With r2SCAN+rVV10, we obtain for TlNbCl6 in C2/c a bulk modulus B of 20 GPa.